First-principles data

crystal; symmetry; case; functional; remark; result
AgBi3O2(PO4)2; P1; electron carriers; HSE06+SOC; -; "thermoelectric power (TEP) at 900 K with doping of 1e+18 per cubic centimetre -728 μV/K; thermoelectric power (TEP) at 900 K with doping of 1e+19 per cubic centimetre -529 μV/K; thermoelectric power (TEP) at 900 K with doping of 1e+20 per cubic centimetre -332 μV/K; thermoelectric power (TEP) at 900 K with doping of 1e+21 per cubic centimetre -138 μV/K"
BaAl2GeS6; P1; electron carriers; HSE06+SOC; -; "thermoelectric power (TEP) at 900 K with doping of 1e+18 per cubic centimetre -752 μV/K; thermoelectric power (TEP) at 900 K with doping of 1e+19 per cubic centimetre -554 μV/K; thermoelectric power (TEP) at 900 K with doping of 1e+20 per cubic centimetre -356 μV/K; thermoelectric power (TEP) at 900 K with doping of 1e+21 per cubic centimetre -164 μV/K"
Sn7GeO16; Immm; electrons; HSE06+SOC; -; "thermoelectric power (TEP) at 900 K with doping of 1e+18 per cubic centimetre -450 μV/K; thermoelectric power (TEP) at 900 K with doping of 1e+19 per cubic centimetre -257 μV/K; thermoelectric power (TEP) at 900 K with doping of 1e+20 per cubic centimetre -96 μV/K"
Zr6O11; Pmm2; electron carriers; r2SCAN+SOC; The undoped crystal's own electrons and holes change the coefficient by 10 μV/K or more up to 10¹⁸ per cm³ at 600 K and up to 10¹⁹ at 900 K, and the second set's often at heavier doping and lower temperature too. Those values hang on the gap, and on giving electrons and holes the same relaxation time. r2SCAN usually makes a gap too narrow. HSE06 gives these bands a gap of 1.15 eV; "thermoelectric power (TEP) at 900 K with doping of 1e+18 per cubic centimetre -50 μV/K; thermoelectric power (TEP) at 900 K with doping of 1e+19 per cubic centimetre -308 μV/K; thermoelectric power (TEP) at 900 K with doping of 1e+20 per cubic centimetre -298 μV/K; thermoelectric power (TEP) at 900 K with doping of 1e+21 per cubic centimetre -110 μV/K"
Tl2Hg2PdCl8; C2/m; electron carriers; HSE06+SOC; -; "thermoelectric power (TEP) at 900 K with doping of 1e+18 per cubic centimetre -742 μV/K; thermoelectric power (TEP) at 900 K with doping of 1e+19 per cubic centimetre -543 μV/K; thermoelectric power (TEP) at 900 K with doping of 1e+20 per cubic centimetre -344 μV/K; thermoelectric power (TEP) at 900 K with doping of 1e+21 per cubic centimetre -135 μV/K"
ordered InTe0.5Se0.5; P-6m2; electron carriers; r2SCAN+SOC; The undoped crystal's own electrons and holes change the coefficient by 10 μV/K or more up to 10¹⁸ per cm³ at 600 K and up to 10¹⁹ at 900 K, and the second set's often at heavier doping and lower temperature too. Those values hang on the gap, and on giving electrons and holes the same relaxation time. r2SCAN usually makes a gap too narrow. HSE06 gives these bands a gap of 0.59 eV; "thermoelectric power (TEP) at 900 K with doping of 1e+18 per cubic centimetre -137 μV/K; thermoelectric power (TEP) at 900 K with doping of 1e+19 per cubic centimetre -175 μV/K; thermoelectric power (TEP) at 900 K with doping of 1e+20 per cubic centimetre -79 μV/K"
palmierite-type strontium orthovanadate; -; p-type transport; r2SCAN+SOC; -; "thermoelectric power (TEP) at 900 K with doping of 1e+18 per cubic centimetre 855 μV/K; thermoelectric power (TEP) at 900 K with doping of 1e+19 per cubic centimetre 657 μV/K; thermoelectric power (TEP) at 900 K with doping of 1e+20 per cubic centimetre 458 μV/K; thermoelectric power (TEP) at 900 K with doping of 1e+21 per cubic centimetre 259 μV/K"
Lu2Si2O7; C2/m; electrons; HSE06+SOC; -; "thermoelectric power (TEP) at 900 K with doping of 1e+18 per cubic centimetre -540 μV/K; thermoelectric power (TEP) at 900 K with doping of 1e+19 per cubic centimetre -344 μV/K; thermoelectric power (TEP) at 900 K with doping of 1e+20 per cubic centimetre -161 μV/K"
WSeS (tungsten sulfoselenide); P-3m1; p-type transport; r2SCAN+SOC; The undoped crystal's own electrons and holes change the coefficient by 10 μV/K or more up to 10¹⁸ per cm³ at 900 K, and the second set's often at heavier doping and lower temperature too. Those values hang on the gap, and on giving electrons and holes the same relaxation time. r2SCAN usually makes a gap too narrow. HSE06 gives these bands a gap of 1.33 eV; "thermoelectric power (TEP) at 900 K with doping of 1e+18 per cubic centimetre 365 μV/K; thermoelectric power (TEP) at 900 K with doping of 1e+19 per cubic centimetre 401 μV/K; thermoelectric power (TEP) at 900 K with doping of 1e+20 per cubic centimetre 214 μV/K; thermoelectric power (TEP) at 900 K with doping of 1e+21 per cubic centimetre 87 μV/K"
PrPdP; P63/mmc; p-type transport; r2SCAN+SOC; The undoped crystal's own electrons and holes change the coefficient by 10 μV/K or more up to 10²¹ per cm³ at 300 K, up to 10²¹ at 600 K and up to 10²¹ at 900 K, and the second set's often at heavier doping and lower temperature too. Those values, of which some even have their sign reversed, hang on the overlap, and on giving electrons and holes the same relaxation time. r2SCAN can close a real gap. In the DFT code and without spin-orbit coupling, HSE06 gives these bands no gap; "thermoelectric power (TEP) at 900 K with doping of 1e+18 per cubic centimetre -14 μV/K; thermoelectric power (TEP) at 900 K with doping of 1e+19 per cubic centimetre -14 μV/K; thermoelectric power (TEP) at 900 K with doping of 1e+20 per cubic centimetre -13 μV/K; thermoelectric power (TEP) at 900 K with doping of 1e+21 per cubic centimetre -8 μV/K"
InSbTe3; P21/m; p-type transport; r2SCAN+SOC; The undoped crystal's own electrons and holes change the coefficient by 10 μV/K or more up to 10²⁰ per cm³ at 300 K, up to 10²¹ at 600 K and up to 10²¹ at 900 K, and the second set's often at heavier doping and lower temperature too. Those values, of which some even have their sign reversed, hang on the overlap, and on giving electrons and holes the same relaxation time. r2SCAN can close a real gap. HSE06 gives these bands no gap; "thermoelectric power (TEP) at 900 K with doping of 1e+18 per cubic centimetre -49 μV/K; thermoelectric power (TEP) at 900 K with doping of 1e+19 per cubic centimetre -47 μV/K; thermoelectric power (TEP) at 900 K with doping of 1e+20 per cubic centimetre -25 μV/K; thermoelectric power (TEP) at 900 K with doping of 1e+21 per cubic centimetre 67 μV/K"
SrHfV2O8; C2/m; electron carriers; HSE06+SOC; -; "thermoelectric power (TEP) at 900 K with doping of 1e+18 per cubic centimetre -676 μV/K; thermoelectric power (TEP) at 900 K with doping of 1e+19 per cubic centimetre -478 μV/K; thermoelectric power (TEP) at 900 K with doping of 1e+20 per cubic centimetre -282 μV/K; thermoelectric power (TEP) at 900 K with doping of 1e+21 per cubic centimetre -102 μV/K"
K2ZnGe2O6; C2221; p-type transport; r2SCAN+SOC; -; "thermoelectric power (TEP) at 900 K with doping of 1e+18 per cubic centimetre 825 μV/K; thermoelectric power (TEP) at 900 K with doping of 1e+19 per cubic centimetre 627 μV/K; thermoelectric power (TEP) at 900 K with doping of 1e+20 per cubic centimetre 429 μV/K; thermoelectric power (TEP) at 900 K with doping of 1e+21 per cubic centimetre 234 μV/K"
BaLaAuTe2S; Cmcm; electron carriers; r2SCAN+SOC; The undoped crystal's own electrons and holes change the coefficient by 10 μV/K or more up to 10¹⁸ per cm³ at 900 K, and the second set's often at heavier doping and lower temperature too. Those values hang on the gap, and on giving electrons and holes the same relaxation time. r2SCAN usually makes a gap too narrow; "thermoelectric power (TEP) at 900 K with doping of 1e+18 per cubic centimetre -602 μV/K; thermoelectric power (TEP) at 900 K with doping of 1e+19 per cubic centimetre -425 μV/K; thermoelectric power (TEP) at 900 K with doping of 1e+20 per cubic centimetre -238 μV/K; thermoelectric power (TEP) at 900 K with doping of 1e+21 per cubic centimetre -88 μV/K"
monoclinic silver carbonate; -; p-type transport; HSE06+SOC; -; "thermoelectric power (TEP) at 900 K with doping of 1e+18 per cubic centimetre 752 μV/K; thermoelectric power (TEP) at 900 K with doping of 1e+19 per cubic centimetre 554 μV/K; thermoelectric power (TEP) at 900 K with doping of 1e+20 per cubic centimetre 356 μV/K; thermoelectric power (TEP) at 900 K with doping of 1e+21 per cubic centimetre 163 μV/K"
ordered Mg0.2Cd0.8S; I-4; p-type transport; r2SCAN+SOC; -; "thermoelectric power (TEP) at 900 K with doping of 1e+18 per cubic centimetre 763 μV/K; thermoelectric power (TEP) at 900 K with doping of 1e+19 per cubic centimetre 565 μV/K; thermoelectric power (TEP) at 900 K with doping of 1e+20 per cubic centimetre 367 μV/K; thermoelectric power (TEP) at 900 K with doping of 1e+21 per cubic centimetre 176 μV/K"
double perovskite NaBa2IO6; -; electron carriers; r2SCAN+SOC; -; "thermoelectric power (TEP) at 900 K with doping of 1e+18 per cubic centimetre -555 μV/K; thermoelectric power (TEP) at 900 K with doping of 1e+19 per cubic centimetre -358 μV/K; thermoelectric power (TEP) at 900 K with doping of 1e+20 per cubic centimetre -174 μV/K"
ordered CdSn0.5Ge0.5P2; I-4; p-type transport; r2SCAN+SOC; The undoped crystal's own electrons and holes change the coefficient by 10 μV/K or more up to 10¹⁸ per cm³ at 900 K, and the second set's often at heavier doping and lower temperature too. Those values hang on the gap, and on giving electrons and holes the same relaxation time. r2SCAN usually makes a gap too narrow. HSE06 gives these bands a gap of 1.44 eV; "thermoelectric power (TEP) at 900 K with doping of 1e+18 per cubic centimetre 671 μV/K; thermoelectric power (TEP) at 900 K with doping of 1e+19 per cubic centimetre 484 μV/K; thermoelectric power (TEP) at 900 K with doping of 1e+20 per cubic centimetre 293 μV/K; thermoelectric power (TEP) at 900 K with doping of 1e+21 per cubic centimetre 130 μV/K"
TbCuPb; P63mc; electron carriers; DFT-HSE06; -; "thermoelectric power (TEP) at 900 K with doping of 1e+18 per cubic centimetre -26 μV/K; thermoelectric power (TEP) at 900 K with doping of 1e+19 per cubic centimetre -26 μV/K; thermoelectric power (TEP) at 900 K with doping of 1e+20 per cubic centimetre -28 μV/K; thermoelectric power (TEP) at 900 K with doping of 1e+21 per cubic centimetre -32 μV/K"
BaIn(BF4)F2; P1; electrons; HSE06+SOC; -; "thermoelectric power (TEP) at 900 K with doping of 1e+18 per cubic centimetre -627 μV/K; thermoelectric power (TEP) at 900 K with doping of 1e+19 per cubic centimetre -429 μV/K; thermoelectric power (TEP) at 900 K with doping of 1e+20 per cubic centimetre -240 μV/K; thermoelectric power (TEP) at 900 K with doping of 1e+21 per cubic centimetre -104 μV/K"
ordered BaZr0.25Ti0.75O3; I4mm; p-type transport; r2SCAN+SOC; -; "thermoelectric power (TEP) at 900 K with doping of 1e+18 per cubic centimetre 785 μV/K; thermoelectric power (TEP) at 900 K with doping of 1e+19 per cubic centimetre 587 μV/K; thermoelectric power (TEP) at 900 K with doping of 1e+20 per cubic centimetre 389 μV/K; thermoelectric power (TEP) at 900 K with doping of 1e+21 per cubic centimetre 200 μV/K"
Rb5InPb8; R-3m; electron carriers; HSE06+SOC; -; "thermoelectric power (TEP) at 900 K with doping of 1e+18 per cubic centimetre -42 μV/K; thermoelectric power (TEP) at 900 K with doping of 1e+19 per cubic centimetre -165 μV/K; thermoelectric power (TEP) at 900 K with doping of 1e+20 per cubic centimetre -264 μV/K; thermoelectric power (TEP) at 900 K with doping of 1e+21 per cubic centimetre -87 μV/K"
NbRhGe; Pnma; electron carriers; HSE06+SOC; -; "thermoelectric power (TEP) at 900 K with doping of 1e+18 per cubic centimetre 14 μV/K; thermoelectric power (TEP) at 900 K with doping of 1e+19 per cubic centimetre 14 μV/K; thermoelectric power (TEP) at 900 K with doping of 1e+20 per cubic centimetre 12 μV/K; thermoelectric power (TEP) at 900 K with doping of 1e+21 per cubic centimetre -12 μV/K"
Bi3O4F; P2/c; electron carriers; HSE06+SOC; -; "thermoelectric power (TEP) at 900 K with doping of 1e+18 per cubic centimetre -620 μV/K; thermoelectric power (TEP) at 900 K with doping of 1e+19 per cubic centimetre -424 μV/K; thermoelectric power (TEP) at 900 K with doping of 1e+20 per cubic centimetre -241 μV/K; thermoelectric power (TEP) at 900 K with doping of 1e+21 per cubic centimetre -111 μV/K"